Simulation summary

At the HSE06 with spin–orbit coupling level, mobile holes (h⁺) in rocksalt lead telluride (Fm-3m, No. 225) shows a S (600 K, doping 1e+18 cm⁻³) of 79 μV K⁻¹, a S (600 K, doping 1e+19 cm⁻³) of 315 μV K⁻¹, a S (600 K, doping 1e+20 cm⁻³) of 221 μV K⁻¹ and a S (600 K, doping 1e+21 cm⁻³) of 96 μV K⁻¹.